First-principles data

Q: What does DFT (PBEsol) give for Ir₂NiCuAl₆ (#38)?
A: The volume is 14 Å^3/atom.

Task: estimate the r2SCAN meta-GGA result for CsRb2MnO4 (I-4) (on the lattice of CsRb2ReO4).
Answer: magnetization M 0.2 μB per atom

Task: estimate the r2SCAN meta-GGA result for V₂Ti₂O₇ (#227).
Answer: hole conductivity effective mass (directional harmonic mean) 2.761 mₑ

Task: estimate the AM05 result for Hf2SnTe6 (C2/m) (remark: doubtful: it includes the strain energy of another functional's geometry).
Answer: ΔHf -0.5 eV per atom

Q: What does PET-OMAD-S (machine-learned potential) give for TaZrW₂C₄ (#10)?
A: The bulk modulus is 305 GPa.

Task: estimate the PBE0 result for GaB₂P₂Sb (#156).
Answer: computed Eg (direct) 1.806 eV

Q: What does DFT (PBEsol) give for CrCo₃ (#221)?
A: The average DOS within approximately ±0.2 eV of the Fermi level is 1.457 states/eV per atom, the Fermi-surface average of vF is 2.060 10⁵ m/s, the Voigt–Reuss–Hill shear modulus is 173.2 GPa, the polycrystalline Young's modulus (Hill) is 434.3 GPa, the c11 is 459.1 GPa and the c12 is 211.4 GPa.

Task: estimate the r2SCAN meta-GGA result for NbIrGe (#111).
Answer: average DOS within approximately ±0.4 eV of the Fermi level 0.223 states/eV per atom, Voigt–Reuss–Hill shear modulus 71.13 GPa, polycrystalline Young's modulus (Hill) 189.5 GPa, c11 274.6 GPa, c12 151.9 GPa and c13 142.3 GPa